r2SCAN+rVV10 gives triclinic CuAgBr$_6$ (P$\bar{1}$) an E above hull of 64 meV atom⁻¹, a cohesive energy E$_c$ of 2.23 eV per atom and a density of 4.49 g/cm3.